DFT results

- gaseous AlF3(NHMe2), name: (dimethylamine)trifluoroaluminium: ωB97M-V//ωB97X-D3(BJ) (remark: the ion is at best metastable) Al 3s share of the extra electron's orbital in the fragmented anion 44 %, Al 3p share of the extra electron's orbital in the fragmented anion 33 %, F 2p share of the extra electron's orbital in the fragmented anion 12 %, share of the extra electron's orbital in the fragmented anion that lies outside the free atoms' occupied shells 8 %, root-mean-square radius of the extra electron's orbital in the fragmented anion 1.9 Å